Computed values

Compound & Symmetry & System & Functional & Remark & Tensile σ$_{ideal}$ (first true-stress peak) [GPa] \\
\hline
AlN & P6$_3$mc & B4 structure, tensile axis ∥ [2$\bar{1}$$\bar{1}$0], uniaxial stress state & RPBE & the same calculation in r2SCAN missed its lab check & 34.5 \\